First-principles data

DD-PBE0 on HSE06 geometries gives Al on a lattice site (Al_C) in cubic diamond (carbon) (charge +1, spin 1, about C3v symmetry, nucleus: C with 4 C at 1.49 to 1.56 Å, 1.49 Å from the atom with the most spin, mean of 3 alike) (remark: probably depends on the cell's size) an isotropic ¹³C hyperfine coupling a of -4.08 MHz, an axial ¹³C hyperfine coupling b (A∥ = a + 2b) of 1.26 MHz and a net spin on the atom (in its Voronoi cell) of 0.012 electrons.

hybrid DFT (HSE06) predicts that the Cl–H complex (Cl_C–Hᵢ) in 4H-silicon carbide (4H polytype, charge -1, spin 1/2, on the hexagonal site of C, about C1 symmetry, nucleus: C with 4 Si at 1.87 to 1.89 Å, 4.39 Å from the atom with the most spin) has an isotropic ¹³C hyperfine coupling a of 23.5 MHz, an axial ¹³C hyperfine coupling b (A∥ = a + 2b) of 1.37 MHz, a net spin on the atom (in its Voronoi cell) of 0.015 electrons, a net s spin on the atom (in its PAW sphere) of 0.003 electrons and a net p spin on the atom (in its PAW sphere) of 0.007 electrons.

DD-PBE0 on HSE06 geometries gives the C–H complex (C_Si–Hᵢ) in alpha-quartz silicon dioxide (charge 0, spin 1/2, about C1 symmetry, nucleus: C with 3 O at 1.33 to 1.38 Å, part of the defect and with the most spin) (remark: this charge is never the stable one) an isotropic ¹³C hyperfine coupling a of 501 MHz, an axial ¹³C hyperfine coupling b (A∥ = a + 2b) of 73.3 MHz and a net spin on the atom (in its Voronoi cell) of 0.691 electrons.